Simulation summary

[HSE06-D3(BJ)//r2SCAN+rVV10 with a ωB97M-V cluster correction] amorphous SiO₂ carrying 2.1 O-bound trimethylsilyl groups and 2.1 OH on each square nanometer, etch step (*O)3Si(OSi(CH3)3) + HF(g) + NH3(g) → (*O)2SiF(OSi(CH3)3) + *OH + NH3(g) (HF breaking the Si-O back bond, with NH3 as the proton's relay), Si site, reactant r(Si-O) = 1.59, 1.61, 1.65, 1.65 Å, rupture of the 1.61 Å bond, A_cell = 1.45 nm² (remark: r2SCAN+rVV10 missed its lab check on barriers; one patch of a glass that a learned potential made; one site of one small amorphous model): activation energy from the adsorbed state = 0.86 eV, TS energy relative to isolated reactants = -0.45 eV, activation energy of the reverse reaction starting from the adsorbed products = 0.24 eV